Ca2HgO3 (R-3m) by PET-OMat-S+D3(BJ) (machine-learned potential) => G_VRH 41.83 GPa, Hill-averaged Young's modulus 108.1 GPa, C11 134.7 GPa, C12 49.01 GPa, C13 43.83 GPa, C33 265.1 GPa
orthorhombic Ag₈CuNi (Cmmm), ε_biax = +3% in the (001) plane, all other strains zero by PBEsol => near-Fermi-level density of states (DOS, window half-width ≈ 0.2 eV) 0.323 states/eV per atom, elastic strain energy 21.27 meV/atom, avg. in-plane stress (+ = tension) 6.758 GPa
tetragonal TiNbN (P4/nmm) by PBEsol => C33 377.8 GPa, C44 75.01 GPa, Poisson's ratio (Hill) 0.338, v_L (polycrystal) 7.114 km/s, transverse elastic wave velocity in the polycrystal 3.518 km/s, Debye temperature Θ_D from the average sound velocity 506.9 K
RbLi2BiBr3Cl3 (P1) by HSE06 => calculated minimum direct energy gap 4.565 eV
D023 Pd₃In, +2% equibiaxial strain in (100) by OFR2 => cell volume per atom 15.9 Å^3/atom
cubic IrRhCuSi (F-43m) by LDA => near-Fermi-level density of states (DOS, window half-width ≈ 0.2 eV) 0.336 states/eV per atom, avg. Fermi velocity v_F 6.358 10⁵ m/s
wurtsalt ZnZrN₂ (P3m1), +1.5% equibiaxial strain in (0001) by HSE06+BSE => refractive index at 589 nm including excitonic effects 3.056
rhombohedral Ag₂BaGeCl₆ (R3) by LDA => calculated bandgap energy 2.52 eV
monoclinic La₂Zn₃Al (Cm) by PBEsol => lowest zone-center optical phonon frequency (negative if imaginary) 70.44 cm⁻¹, λ_ep 0.495, average distance an electron travels between collisions at 300 K 3.767 nm
tetragonal Mn₂CoAl (P4mm) by MACE-MPA-0 (machine-learned potential) => formation energy from the elements -0.27 eV per atom
hexagonal Zr₂HfN (P6₃/mmc), with the lattice vectors of Zr₂TiN by r2SCAN => average nearest-neighbor distance ⟨d_NN⟩ 2.466 Å, mean distance d_avg of the 12 nearest atoms from the Hf site 3.155 Å
ScZrRuPt (F-43m), +2% biaxial strain in the (001) plane by LDA => near-Fermi-level density of states (DOS, window half-width ≈ 0.2 eV) 0.628 states/eV per atom, avg. Fermi velocity v_F 4.915 10⁵ m/s, avg. in-plane stress (+ = tension) 1.641 GPa
trigonal ordered In₀.₅Ga₀.₂₅Al₀.₂₅P (P3m1), external pressure of 6 GPa by HSE06 => cell volume per atom 21.5 Å^3/atom
trigonal ordered Na₀.₅Li₀.₅BeP (P-3m1) by B3PW91 => calculated bandgap energy 2.72 eV
orthorhombic Mg₄Sc₄CoNi (Cmmm) by PBEsol => formation energy referenced to the I4/mmm phases of Mg₂Sc₂Co and Mg₂Sc₂Ni 2.950 meV/atom, Poisson's ratio (Hill) 0.276, v_L (polycrystal) 5.494 km/s, transverse elastic wave velocity in the polycrystal 3.058 km/s, Debye temperature Θ_D from the average sound velocity 376.1 K
tetragonal aluminum orthoarsenate (AlAsO₄) (I4₁/amd) by vdW-DF-cx => average electron effective mass 0.29 mₑ
orthorhombic SrScCuTe₃ (Cmcm), with the lattice vectors of BaScCuTe₃ by HSE06 => calculated minimum direct energy gap 1.268 eV
orthorhombic ordered Hf₀.₅Zr₀.₅Ni₂B₂ (Cmmm) by HSE06 => lowest zone-center optical phonon frequency (negative if imaginary) 147.8 cm⁻¹
monoclinic Li₂ZnSc₂Se₄S (Cm) by PET-OMat-S+D3(BJ) (machine-learned potential) => G_VRH 8.42 GPa, Hill-averaged Young's modulus 23.61 GPa, max. Γ phonon freq. (computed cell) 387.0 cm⁻¹, Poisson's ratio (Hill) 0.403, v_L (polycrystal) 3.809 km/s, transverse elastic wave velocity in the polycrystal 1.536 km/s
trigonal AcHgO₆I (P312), -3% equibiaxial strain in (0001) by SCAN+rVV10 => elastic strain energy 19.08 meV/atom, avg. in-plane stress (+ = tension) -6.457 GPa
cubic NaLaOsH₆ (F-43m) by PET-MAD-S 1.6 (machine-learned potential) => lowest zone-center optical phonon frequency (negative if imaginary) 133.7 cm⁻¹
Ca2LaSe3 (Immm) by rVV10 => cell volume per atom 27.3 Å^3/atom
tetragonal ordered Mg₀.₅Hg₀.₂₅Zn₀.₂₅Te (P-4m2) by HSE06 => calculated minimum direct energy gap 1.811 eV, hole effective mass (harmonic mean over directions) 0.309 mₑ
Zr4O (Pm-3m) by r2SCAN => formation energy from the elements -1.20 eV per atom